Simulation summary

Compound, Space group, Case, observed, Theory, Result
Cs2Ag12Te7, No. 147, -, -, r2SCAN+rVV10, density 7.43 g/cm³; energy above competing phases 21 meV/atom; cohesive energy 3.01 eV/atom
silicon monoselenide, No. 53, -, -, r2SCAN+rVV10, density 3.35 g/cm³; energy above competing phases 66 meV/atom; cohesive energy 4.07 eV/atom
MnAl3, No. 62, no spin, MnAl3 (phase not stated): density 3.896 g/cm³ (X-ray), DFT (r2SCAN), density 3.89 g/cm³; cohesive energy 3.58 eV/atom; states at Fermi level 0.134 per eV per atom
Hf24MnSi15, Imm2, -, -, DFT (r2SCAN), density 10.97 g/cm³; energy above competing phases 36 meV/atom; cohesive energy 6.43 eV/atom; states at Fermi level 0.61 per eV per atom
Sc3SbS, No. 15, -, -, r2SCAN+rVV10, density 4.43 g/cm³; energy above competing phases 121 meV/atom; cohesive energy 5.00 eV/atom; states at Fermi level 0.70 per eV per atom
IrSb2, P21/c, -, density 10.98 g/cm³ (300 K), DFT (r2SCAN), density 10.77 g/cm³; energy above competing phases -75 meV/atom; cohesive energy 4.48 eV/atom
niobium monoselenide, No. 225, no spin, -, DFT (r2SCAN), density 7.64 g/cm³; cohesive energy 4.64 eV/atom; states at Fermi level 1.149 per eV per atom
In24SnSi23O72, P312, -, -, DFT (r2SCAN), density 4.79 g/cm³; energy above competing phases 90 meV/atom; cohesive energy 5.44 eV/atom